DFT results

1. BaO5Ti2 (C2, #5): r²SCAN shear modulus 70 GPa, Young's modulus 180 GPa
2. Sc4Se3Si (I4/mmm, #139): r²SCAN+rVV10 shear modulus 58 GPa, Young's modulus 142 GPa
3. CdI2-type I2Mg: r²SCAN+rVV10 shear modulus 11 GPa, Young's modulus 26 GPa
4. AuLa4Ni3 (Pmm2, #25): r²SCAN shear modulus 15 GPa, Young's modulus 42 GPa
5. Ga9Ni13 (C2/m, #12): r²SCAN shear modulus 74 GPa, Young's modulus 194 GPa
6. O6TeTiTl2 (R3, #146): r²SCAN+rVV10 shear modulus 25 GPa, Young's modulus 62 GPa
7. Hf6Zn6N (Fd-3m): r²SCAN+rVV10 shear modulus 71 GPa, Young's modulus 180 GPa
8. Zn2As2O7 (C2/c): r²SCAN+rVV10 shear modulus 38 GPa, Young's modulus 98 GPa
9. GaRh2Sr2 (C2/c, #15): r²SCAN+rVV10 shear modulus 29 GPa, Young's modulus 76 GPa
10. HfTi3CN3 (Pm-3m): r²SCAN shear modulus 200 GPa, Young's modulus 485 GPa
11. Au4CePd7 (P-1, #2): r²SCAN shear modulus 35 GPa, Young's modulus 98 GPa
12. F5Sr2 (Ibam, #72): r²SCAN shear modulus 39 GPa, Young's modulus 99 GPa
13. LaPdGa (Pnma): r²SCAN shear modulus 23 GPa, Young's modulus 63 GPa
14. SrPbO2 (C2/c): r²SCAN shear modulus 33 GPa, Young's modulus 84 GPa
15. BiTe2Tl3 (I4/mmm, #139): r²SCAN+rVV10 shear modulus 15 GPa, Young's modulus 40 GPa
16. GePdTe (Pca2_1, #29): r²SCAN shear modulus 46 GPa, Young's modulus 118 GPa
17. LaNiSi2 (Cmcm, #63): r²SCAN shear modulus 71 GPa, Young's modulus 177 GPa
18. Co4Si7Zr4 (I4/mmm, #139): r²SCAN shear modulus 127 GPa, Young's modulus 312 GPa
19. YMnB (Cmcm): r²SCAN shear modulus 58 GPa, Young's modulus 138 GPa
20. Al8Fe4Tb (I4/mmm, #139): r²SCAN shear modulus 89 GPa, Young's modulus 214 GPa
21. Cl5CuK2 (I4mm, #107): r²SCAN+rVV10 shear modulus 6 GPa, Young's modulus 16 GPa
22. IrNiZr4 (I422, #97): r²SCAN shear modulus 26 GPa, Young's modulus 73 GPa
23. IrU (Cmcm, #63): r²SCAN shear modulus 26 GPa, Young's modulus 74 GPa
24. ordered Mg0.75Zn0.25Te (Pmn2_1, #31): r²SCAN shear modulus 15 GPa, Young's modulus 40 GPa